Computed values

r²SCAN run on orthorhombic SrCuS2 in Cmcm, No. 63 finished: volume per atom = 23 Å3/atom
OFR2 run on tetragonal MgPt9Al2 in P4/mmm, No. 123, neutral v_Al, supercell of 48 atoms finished: density of electronic states g(E) within roughly 0.4 eV on either side of the Fermi level = 0.700 states/eV per atom
r²SCAN run on tetragonal Ti2Nb in I4/mmm, No. 139, (001) surface plane, 4.4 Å thin film finished: surface energy γ = 1.7 J/m2
rev-vdW-DF2 run on 3R-MoTe2 in R3m finished: me* = 0.52 m0
LDA run on rhombohedral NbV2C2 in R-3m, No. 166, (11-20) surface plane, 6.0 Å thin film finished: density of electronic states g(E) within roughly 0.2 eV on either side of the Fermi level = 0.822 states/eV per atom
optB88-vdW run on hexagonal Zr4GaSnN2 in P-6m2, No. 187, neutral v_Sn, supercell of 32 atoms finished: density of electronic states g(E) within roughly 0.4 eV on either side of the Fermi level = 0.467 states/eV per atom
PBEsol run on fcc iridium, Y_Ir, 1 of 27 replaced finished: energy of substitution = -0.2 eV
HSE06 run on monoclinic Au3Sn2Sb2 in C2/m, No. 12, (110) surface plane, 4.0 Å thin film (remark: doubtful) finished: density of electronic states g(E) within roughly 0.2 eV on either side of the Fermi level = 0.392 states/eV per atom
r²SCAN run on In2Ga3P3S3 in Pm, neutral P vacancy (next to 4 Ga), 33-atom cell finished: calculated E_LUMO − E_HOMO = 0.000 eV
PBEsol run on cubic MnFe2Si in Fm-3m, No. 225, Zn_Fe, 1 of 16 replaced finished: density of electronic states g(E) within roughly 0.4 eV on either side of the Fermi level = 0.799 states/eV per atom, spin polarization near EF = 78.97 %, net μ_spin per cell = 24 Bohr magnetons, largest local magnetic moment (spin contribution) = 2.454 Bohr magnetons
MACE-MPA-0+D3(BJ) (machine-learned potential) run on tetragonal Cs2KMoBr4Cl2 in I4/mmm, No. 139 finished: enthalpy of formation = -1.6 eV per atom
r²SCAN run on rhombohedral La3LuO6 in R-3, No. 148 finished: length of lattice vector a = 10.10 angstrom, unit cell dimension c = 11.67 angstrom
HSE06 run on tetragonal Ca4GeTe5 in I4, No. 79 finished: enthalpy of formation = -1.5 eV per atom
r²SCAN run on Y2ZrSb3 in I4/mmm, (001) surface, 9.0 Å film finished: nearest-neighbor distance averaged over all atoms = 2.982 angstrom, geometric slab thickness excluding atomic radii = 6.144 angstrom, shortest interatomic distance d_min = 2.923 angstrom
r²SCAN run on Zr5Ti3O4 in Cm finished: crystal density = 6.258 g/cm³, nearest-neighbor distance averaged over all atoms = 2.222 angstrom, length of lattice vector a = 10.92 angstrom, lattice parameter b = 6.343 angstrom, unit cell dimension c = 5.086 angstrom, angle β between the conventional lattice vectors a and c = 90.57 °
r²SCAN run on trigonal yttrium hypocarbide in P-3m1, No. 164, (11-20) surface plane, 5.3 Å thin film finished: density of electronic states g(E) within roughly 0.2 eV on either side of the Fermi level = 0.744 states/eV per atom
LDA run on monoclinic NaC2O2 in P21/c, No. 14, neutral v_Na, supercell of 40 atoms (remark: doubtful) finished: net μ_spin per cell = 0.414 Bohr magnetons, largest local magnetic moment (spin contribution) = 0.036 Bohr magnetons
PBEsol+D3(BJ) run on monoclinic HgZn3S4 in Pm, No. 6, Te_S (site 5 of 8), 1 of 16 replaced finished: calculated width of the largest electronic gap close to EF = 0.862 eV, calculated E_LUMO − E_HOMO = 0.862 eV
SevenNet-l3i5+D3(BJ) (machine-learned potential) run on monoclinic Mg3MoN4 in C2/m, No. 12 finished: enthalpy of formation = -0.9 eV per atom
SCAN run on ZrTi2MoGe2 in P4mm finished: density of electronic states g(E) within roughly 0.4 eV on either side of the Fermi level = 0.625 states/eV per atom
HSE06+D3(BJ) run on trigonal Ti2CF2 in P-3m1, No. 164, sheet, number of layers: 3 finished: density of electronic states g(E) within roughly 0.2 eV on either side of the Fermi level = 0.277 states/eV per atom
optB88-vdW run on Mg2Hg3Zn2SbTe6 in P1, close pair (remark: doubtful: it includes the strain energy of another functional's geometry) finished: E(pair) − E(isolated defects) = -0.291 eV
r²SCAN run on tetragonal Na2CdTiO4 in I-4, No. 82, (100) surface plane, 12.7 Å thin film finished: surface energy γ = 0.9 J/m2
vdW-DF-cx run on LaMnO3 in Pnma finished: largest local magnetic moment (spin contribution) = 3.537 Bohr magnetons [expt.: ordered moment 3.7 μB (for Mn)]